First-principles data

compound & space group & functional & result \\
\hline
MgPa2O6 & C2/c & hybrid DFT (HSE06) & calculated E_g^dir 4.91 eV; ρ 8.70 g/cc; energy above the convex hull of competing phases -20 meV atom⁻¹ \\
Al2SiTe & I-42d & HSE06+D3 & formation energy per atom -0.13 eV atom⁻¹ \\
TaRu2 & Pnma & DFT (r2SCAN) & bulk modulus B_0 280 GPa \\
AlSiS3 & R-3 & MPB, on r2SCAN with the gap of HSE06 & short-wavelength limit of anomalous group-velocity dispersion in a waveguide 609 nm \\